Calculated properties

Mo2C (Pbcn), Nb migration by the vacancy mechanism, on Mo's site, paired with a vacancy of Mo, axes a < c < b by optB86b-vdW on r2SCAN geometries (remark: not checked against measurements; activation energies built on it missed their lab check) => migration barrier (along [100]) 2.58 eV, upper bound on the migration barrier (in all three dimensions) 2.61 eV, top of the highest hop in which the guest moves (above the lowest guest-vacancy pair) 2.24 eV
wurtzite GaN (P63mc), Cd on Ga's site next to Mg on Ga's site, net spin 1 μB at charge -1 and 0 μB at charge -2 by HISS + one-dimensional multiphonon theory with HSE06 coupling (remark: the pair isn't bound at some charges; from an extrapolated curve; other routes probably dominate; such values missed their lab check badly, and real capture can be far faster) => direct multiphonon capture cross-section at 300 K (hole capture at charge -2) 1e-17 cm²
Cl replacing Co at the coincidence-site interface joining the (001) face of B20 CoSi to the (110) face of body-centred cubic Ta, A = 1.15 nm² per solute, coincidence lattice of 6:15 surface meshes, azimuthal rotation 1°, Ta strained by 2.7% and -3.2% by RPBE (remark: the same calculation in r2SCAN missed its lab check; an idealized interface, with no sites tried inside the Ta; the interface was relaxed in a higher electronic state; the host has moments that may be an artifact; the conductor would break within itself first) => Rice-Wang change in the work of separation per solute atom (negative if embrittling) (solute on the CoSi fracture surface) -3.56 eV
a-In–Ga–Zn–O with cation ratio In:Ga:Zn = 2:1:3, In atom (bonded to 6 O at 2.12 to 2.31 Å), defect-free, melt-quenched sample 4 by HSE06 on r2SCAN geometries (remark: such values missed their lab check, which had only other elements; a learned potential made the glass; the sign means little, as η is near 1) => quadrupole coupling C_Q of ¹¹⁵In 177 MHz
bare AlN(10-10), ordered monolayer of the alcohol C10H5F17O (R-OH → RO* + H*, R = 1H,1H,2H,2H-perfluorodecyl, H* on a surface anion) by rev-vdW-DF2 (remark: this kind of calculation missed its lab check) => packing density with the lowest energy per molecule (out of 2.16, 2.59 and 3.24) 2.16 molecules/nm²
amorphous InZnO_x (In/Zn = 1/2), In atom (bonded to 5 O and 1 H; to 5 O without the defect; 1.82 Å from the defect) at interstitial H (charge -1; as H on metal; nearest metals Zn at 1.6 Å, In at 1.8 Å, Zn at 2.4 Å, Zn at 2.9 Å and Zn at 3.1 Å) by r²SCAN (remark: not checked against measurements; a learned potential made the glass; usually not the lowest form at this charge; without the cell's charged background, about 0.2 eV higher per unit of positive charge; with the core hole its sign may differ) => initial-state In 1s binding-energy shift (relative to its element's mean in the defect-free film) -0.28 eV, initial-state In 1s binding-energy shift (relative to the same atom without the defect) -0.30 eV
dimerized Si(100) (2×1) with a monolayer of F, one on each dimer atom, surface F atom (bonded to Si, and to Ta of the adsorbate; 0.1 Å above the adsorbate-free surface's top heavy atom) beside intact adsorbed TaCl5, adsorption density 0.85 nm⁻² by HSE06 ΔSCF on r2SCAN+rVV10 geometries (remark: its lab check passed, but had no case like this) => core-level F 1s binding energy (from the vacuum level of the adsorbate-free surface, calibrated to one measured line) 692.64 eV
a-In–Ga–Zn–O with cation ratio In:Ga:Zn = 2:3:1, O atom (neighbours Ga at 1.95 Å (which has 5 O), In at 2.17 Å (4 O), In at 2.26 Å (5 O), In at 2.34 Å (6 O); 2.74 Å from the defect) at an O vacancy holding one H (charge 0; as H on metal; the missing O was bonded to 2 In and 2 Ga; nearest metals Ga at 2.0 Å, In at 2.1 Å, Ga at 2.2 Å, In at 2.2 Å and Zn at 3.4 Å) by LAK on r2SCAN geometries (remark: a learned potential made the glass; it may ionize in a larger cell; this form is never the stable one in HSE06) => net s spin on the atom (in its PAW sphere) 0.007 electrons, net p spin on the atom (in its PAW sphere) 0.059 electrons
gas-phase reaction Nb(CH3)3Cl2 + N2H4 → Nb(NH2NH)(CH3)3Cl + HCl by CCSD(T)//ωB97X-D3(BJ) (remark: the same calculation in ωB97M-V missed its lab check on transition metals' reaction enthalpies) => reaction enthalpy at 298 K -1.4 kJ/mol
m-HfO2(001)/a-SiO2 heterostructure, Si atom (bonded to 3 O at 1.61 to 1.65 Å and 1 Si at 2.37 Å; 1.4 Å from the defect's centre; 4.2 Å into the amorphous SiO2 from the interface) at an O vacancy (charge 0; 4.6 Å into the amorphous SiO2 from the interface) in a stack by HSE (remark: one small model of the interface) => intrinsic-atomic-orbital (IAO) charge of Si (ground state) 1.40 e
reaction Al(N(CH3)2)(iPr-amd)* → Al(N(CH3)2)* + iPr-amd* on Al/Cu-terminated θ-CuAl2(101), iPr-amd: N,N'-diisopropylacetamidinate by harmonic transition-state theory on optB88-vdW//rev-vdW-DF2 (remark: the same calculation in rev-vdW-DF2 missed its lab check on barriers; the saddle has no imaginary mode on a rigid slab; the surface itself rearranges; the barrier may be too low, as DFT didn't follow the whole path; DFT didn't follow the whole path) => log10 of the forward rate constant in s⁻¹ (200 °C) -3.4, log10 of the forward rate constant in s⁻¹ (300 °C) -0.7, log10 of the forward rate constant in s⁻¹ (400 °C) 1.2, log10 of the backward rate constant in s⁻¹ (300 °C, per site at unit coverages) 5.1
amorphous GaZnO_x (Ga/Zn = 1/5), Zn atom (bonded to 4 O and 1 H; to 4 O without the defect; 2.24 Å from the defect) at interstitial H (charge -1; as H on metal; nearest metals Zn at 1.7 Å, Ga at 1.8 Å, Zn at 2.2 Å, Zn at 3.0 Å and Zn at 3.1 Å) by r²SCAN (remark: such values missed their lab check; a learned potential made the glass; usually not the lowest form at this charge; the sign means little, as η is near 1) => quadrupole coupling C_Q of ⁶⁷Zn 18.3 MHz, field-gradient asymmetry η 0.95
clean h-La2O3(0001) surface, ordered monolayer of the carboxylic acid C9H18O2 (R-COOH → RCOO* + H*, R = octyl, H* on a surface anion), 3.74 molecules/nm², 2 per cell by optB88-vdW on rev-vdW-DF2 geometries (remark: not checked against measurements; includes a rearrangement of the surface) => reaction energy per molecule (from the uncoated surface and the gas, negative if favourable) -2.89 eV
additional H atom in a-Ru80P20, in one simulation cell, at the highest saddle point of the most favorable long-range diffusion path, 1.69, 1.71 and 1.75 Å from neighboring Ru atoms, excluding zero-point energy by RPBE on rescaled r2SCAN geometries (remark: the same calculation in r2SCAN missed its lab check on diffusion barriers; for H in metallic glasses such barriers are mostly above the measured ones; a learned potential made the glass) => activation energy of permeation (per atom, from H2 gas) 0.77 eV, activation energy of diffusion 0.57 eV
entrance-channel complex of the gas-phase IrCl3 + SiH2Cl2 → IrH(SiHCl2)Cl3 oxidative addition, spin triplet by ωB97X-D3(BJ) => entropy at 298 K and 1 bar relative to the separated reactants -166.4 J/(mol K), Ir-Cl distance (additional bond between the two reactants) 2.39 Å, Ir-Cl Mayer bond order (additional bond between the two reactants) 0.47, Cl-Si distance (additional bond between the two reactants) 2.98 Å, Cl-Si Mayer bond order (additional bond between the two reactants) 0.17, total Hirshfeld charge on the first reactant's atoms -0.21 e
3-atom Nb cluster on clean beta-phase Mo2N(001), lowest-lying isomer found, unreacted with the support by GGA-PBEsol (remark: the same calculation in r2SCAN+rVV10 missed its lab check; rests on an intact structure that is metastable against reacting with the surface) => binding energy per atom against isolated adatoms (positive if bound) 0.44 eV, energy to detach one atom as an isolated adatom 0.75 eV, energy per atom relative to the bulk metal 1.18 eV